Calculated properties

Formula & Space group & System & Theory & Remark & Result \\
\hline
Pb$_{4}$O$_{8}$BP & P2$_{1}$/c & C$_{O}$ center, site 4e at 0.21 0.72 0.16, in the growth that favours it most & r2SCAN with HSE06 band edges & - & formation energy E$_{f}$ of the defect with charge +4 for a Fermi level at the top of the valence band -2.24 eV; formation energy E$_{f}$ of the defect with charge +3 for a Fermi level at the top of the valence band -0.44 eV \\
TeO$_{3}$ & P6$_{3}$22 & - & r2SCAN meta-GGA & - & √⟨u²⟩ per Cartesian component for Te at 298 K 0.047 Å; √⟨u²⟩ per Cartesian component for O at 298 K 0.070 Å \\
F-43m GaSb(100) on I-42d ZnSnSb2(100), fit 3 & - & - & r2SCAN+rVV10 with HSE06 band edges & not checked against measurements & hole barrier from GaSb into ZnSnSb$_{2}$ -0.05 eV; electron barrier from ZnSnSb$_{2}$ into GaSb 0.20 eV \\
IrCs$_{2}$F$_{7}$ & C2/c & - & r2SCAN meta-GGA & - & Ir quadrupolar coupling magnitude 1396 MHz; Ir NQR frequency ν$_{NQR}$ (highest line) 699 MHz \\